{"compound": "Mg diffusion in the Cu bulk", "method": "RPBE", "remark": "the same calculation in r2SCAN missed its lab check", "Q (formation + migration) [eV]": 1.54}
{"compound": "N diffusion along the symmetric tilt grain boundary of hcp Ru with boundary plane (101̄3) and tilt axis [12̄10]", "method": "DFT (r2SCAN)", "remark": "this method missed its lab check", "total activation energy for diffusion along [12̄10] [eV]": 1.35, "total activation energy for diffusion along [303̄2̄] [eV]": 2.21, "change in diffusion activation energy from bulk to boundary (direction of lowest activation energy) [eV]": 0.35, "Ea,gb(min) − Ea,bulk + ΔE_seg [eV]": -1.00}
{"compound": "grain boundary diffusion of Ag along the Σ7 (321)[1̄11] symmetric tilt boundary in fcc Rh", "method": "RPBE", "remark": "the same calculation in r2SCAN missed its lab check", "total activation energy for diffusion along [1̄11] [eV]": 1.58, "total activation energy for diffusion along [14̄5] [eV]": 1.84, "change in diffusion activation energy from bulk to boundary (direction of lowest activation energy) [eV]": -1.62, "Ea,gb(min) − Ea,bulk + ΔE_seg [eV]": -1.91}
{"compound": "C diffusion in bulk Mo", "method": "DFT (r2SCAN)", "remark": "this method missed its lab check", "Q (formation + migration) [eV]": 1.32}